First-principles data

According to LAK on r2SCAN geometries, an In atom (bonded to 6 O; 2.82 Å from the defect) at interstitial H (charge -1; as a hydroxyl; nearest metals Ga at 2.3 Å, Zn at 2.4 Å, Zn at 2.5 Å, Ga at 2.6 Å and In at 2.8 Å) in In-Ga-Zn oxide (amorphous, 1:1:2 metal atomic ratio) (remark: such values missed their lab check, which had only other elements; a learned potential made the glass; metals trap two of the electrons, and in HSE06 such forms are almost never as stable as charge +1; includes a lasting rearrangement of the glass; the sign means little, as η is near 1) has a ¹¹⁵In NQCC (C_Q) of -177 MHz.

According to HSE06, V_N-mediated P_N diffusion in w-aluminium nitride (path: the lowest for long-range travel within one plane, charge +1) (remark: a rival form or path lies close; not checked against measurements) has a lowest eigenvalue of the saddle-point elastic dipole tensor relative to the orientation-averaged ground state (positive for lattice expansion) of -1.9 eV, an intermediate principal component of the activation elastic dipole, saddle point minus orientation-averaged ground state (positive if it expands the crystal) of 1.0 eV and a ΔP_max, largest principal elastic dipole of the transition state after subtracting the orientation-averaged ground-state dipole (positive for dilatation of the crystal) of 18.2 eV.

At the r²SCAN level, a Ga atom (bonded to 5 O; 3.14 Å from the defect) at an O vacancy holding one H (charge -1; as H on metal; the missing O was bonded to 1 In, 1 Ga and 2 Zn; nearest metals Zn at 1.7 Å, Ga at 2.0 Å, Zn at 2.3 Å, In at 2.5 Å and Zn at 3.2 Å) in amorphous InGaZnO4 of low density (4.75 g/cm³) (remark: not checked against measurements; a learned potential made the glass; it may ionize in a larger cell; metals trap two of the electrons, and in HSE06 such forms are almost never as stable as charge +1; without the cell's charged background, about 0.2 eV higher per unit of positive charge; with the core hole its sign may differ) shows an initial-state Ga 1s core-level binding energy shift relative to the Ga average in the defect-free film of -0.15 eV and an initial-state contribution to the Ga 1s binding energy shift, referenced to the same atom with no defect present of -0.04 eV.

According to PBE0-D3(BJ), the gas-phase reaction Y(MeCp)3 + HF → Y(MeCp)2F + MeCpH (remark: not checked against measurements) has a ΔH_rxn at 298 K of -44.9 kJ/mol and a reaction entropy change at 298 K, 1 bar of 67 J/(mol K).

According to ωB97M-V//ωB97X-D3(BJ), the gas-phase dissociation Sn(SMe)4⁺ → Sn(SMe)3 + SMe⁺ (remark: not checked against measurements) has a ΔE_diss(0 K) of 3.79 eV.

According to r2SCAN-D4//ωB97X-D3(BJ), gaseous InMeF2 (name: difluoro(methyl)indium) (remark: not checked against measurements) has a VIE of 11.12 eV, an ionization energy (adiabatic) of 10.26 eV, a vertical electron affinity EA_v of 0.38 eV, an adiabatic electron affinity of 1.49 eV and a vertical detachment energy (VDE) of the anion of 2.38 eV.

At the scalar-relativistic r2SCAN level, a pair of neutral H and As atoms in vacuum (lowest electronic state found, spin-unrestricted) shows a number of unpaired electrons (n_α − n_β) at r = 1.2 Å of 2 and a number of unpaired electrons (n_α − n_β) at r = 1.3 Å of 2.

According to scalar-relativistic LDA, a pair of neutral As and W atoms in vacuum (lowest electronic state found, head-on collision, by centre-of-mass energy) (remark: not checked against measurements; lacks spin-orbit coupling, which matters here) has a r_min(E = 1 eV) of 1.729 Å, a r_min(E = 3 eV) of 1.681 Å, a r_min(E = 10 eV) of 1.564 Å, a r_min(E = 30 eV) of 1.385 Å and a r_min(E = 100 eV) of 1.130 Å.

According to r²SCAN, the I_1 stacking fault on (0001) in GaN (gallium(III) nitride) (P6_3mc) (under 3% compressive strain along the plane's normal, counting the work against that constant stress) has an expansion normal to the fault plane of 0.008 Å and a fault-induced potential step ΔV (electron potential energy), crossing towards the cation face of -0.132 eV.

According to r2SCAN with HSE06 band edges, interstitial F in zinc-blende GaP (F-43m) (with the pure elements as reservoirs) (remark: a lower state may be missing; not checked against measurements) has a defect formation energy with E_F halfway between the VBM and CBM of -2.01 eV and an equilibrium charge state for a mid-gap Fermi level of -1 e.

According to RPBE//r2SCAN+rVV10, the reaction Al(SCH3)* + F* + CH3SH(g) → Al(SCH3)2* + HF(g) at the added Al atom (originally bonded to 5 F) on (01-12) face of α-AlF3 after addition of one AlF3 formula unit (1.92 nm² cell) (remark: not checked against measurements) has a ΔE of ligand uptake of 0.77 eV.

According to LC-ωPBE-D3(BJ)/SMD//B3LYP-D4 with no outer waters, the aqueous equilibrium [MoO2F2(OH)]⁻ + HF ⇌ [MoO2F3(H2O)]⁻ (remark: not checked against measurements, and ωB97M-V/SMD's mean absolute error on binding constants is 8.1 log units) has a logarithm of the equilibrium constant (log_10 K) at 25 °C of 5.7.

According to LDA, yttrium-doped wurtzite Al0.75Sc0.25N (4.17% of cation sites) (stress-free, one quasi-random Al34Sc12Y2N48 cell, uniform polarization reversal through the layered hexagonal structure) (remark: the same calculation in r2SCAN+rVV10 missed its lab check; real films switch at far lower fields) has an intrinsic E_c from the steepest slope of the path (forward) of 13.4 MV/cm and an intrinsic coercive field from the maximum slope of the switching path, backward of 12.7 MV/cm.

At the binary-encounter-Bethe (BEB) theory on Hartree-Fock orbitals with an ωB97M-V threshold level, gaseous In(vinyl)2 (name: divinylindium) (remark: not checked against measurements) shows a ⟨σ_ion v⟩ for Maxwellian electrons at kT_e = 2 eV of 9.3e-16 m³/s, a ⟨σ_ion v⟩ for Maxwellian electrons at kT_e = 3 eV of 5.2e-15 m³/s, a ⟨σ_ion v⟩ for Maxwellian electrons at kT_e = 5 eV of 2.6e-14 m³/s and a ⟨σ_ion v⟩ for Maxwellian electrons at kT_e = 10 eV of 1.1e-13 m³/s.

At the HSE06 level, interstitial Mo in monoclinic HfO2 (P21/c) (net spin 1 μB at charge +5 and 2 μB at charge +4) (remark: the spin is unsure; an unsure charge correction; the host also self-traps holes; such barriers missed their lab check, and real ones can be far lower) shows a hole capture barrier E_b (classical, CCD, initial charge state q = +4) of 0.04 eV and a non-radiative hole-capture barrier by Marcus theory, starting from charge state +4 of 0.03 eV.

According to PBEsol, the band of the symmetric Ge-H stretch of GeH3 bonded to Si (one mode per cell) at the reacting site after the step GeH4(g) → GeH3* + H* (at an adatom and the nearest rest atom (bare Si and bare Si)) on clean Si(111)-2×2 with adatoms (1.5 nm² cell) (remark: not checked against measurements; the product may have lower forms) has an integrated IR absorption intensity per cell, polarised along the surface normal of 58 km/mol.